Calculated properties

Q: What does GGA-PBE give for the (11-20) surface of CdZnO2 (R3m) (5.0 Å film) (remark: doubtful: it includes the strain energy of another functional's geometry)?
A: The γ_surf is 0.7 J m⁻².

Task: estimate the GGA-PBEsol result for a (10-10)-oriented hexagonal ZnTe surface (#186) (3.7 Å thick layer).
Answer: VBM depth below vacuum 5.4 eV
Measurements on ZnTe (F-43m) find an ionisation energy of 5.79 eV.

Task: estimate the GGA-PBEsol result for a (100)-oriented monoclinic CoAl6 surface (#12) (8.6 Å thick layer).
Answer: WF 4.2 eV

Q: What does GGA-PBE give for AuPb2Sn2 (Aea2)?
A: The unit-cell parameter a is 6.944 Å, the b-axis length is 6.823 Å, the lattice constant c is 11.98 Å, the density is 9.935 g/cm³, the mean distance to the closest neighbouring atom is 2.946 Å and the minimum atomic pair distance r_min is 2.843 Å.

Task: estimate the GGA-PBE result for a neutral N vacancy in γ-Si3N4 (Fd-3m) (28-atom cell) (remark: doubtful).
Answer: total spin moment per cell 0.333 Bohr magnetons and largest on-site spin moment 0.033 Bohr magnetons

Q: What does revPBE+D3(BJ) give for a neutral single vacancy (VAu) in tetragonal Au (#139) (+1.6% biaxial (001) strain, 27-atom supercell, elemental reference states) (remark: doubtful: it includes the strain energy of another functional's geometry)?
A: The formation enthalpy is 1.1 eV.
In experiments on Au (Fm-3m), the vacancy formation energy is 94.5 kJ/mol.

Q: What does GGA-PBE give for the (110) facet of orthorhombic tridymite (SiO2) (#20) (13.2 Å thick layer)?
A: The mean distance to the closest neighbouring atom is 1.592 Å, the distance between the top and bottom atomic planes of the slab is 12.05 Å and the minimum atomic pair distance r_min is 1.535 Å.

Q: What does PET-MAD-S 1.6 (machine-learned potential) give for a (11-20)-oriented rhombohedral ordered Hg0.5Cd0.5Se0.5Te0.5 surface (#160) (6.8 Å thick layer)?
A: The γ_surf is 0.3 J m⁻².